Simulation summary

[r2SCAN] ErCu4Ag (space group F-43m, No. 216): shear modulus = 44 GPa, Young's modulus = 119 GPa
[the study of doping limits (r²SCAN, against HSE06's band edges)] Cs2Cu2SnS4 (space group Fddd): p-type doping limit above the valence-band top = 0.50 eV, n-type doping limit below the conduction-band bottom = 0.71 eV
[r2SCAN] MoO2 (molybdenum(IV) oxide) (space group Pbcn, No. 60): net moment = 0.00 μB/atom
[PBEsol] Ta2Ir2AlSb (space group I-42d, No. 122), (103) surface: surface energy = 2.43 J/m2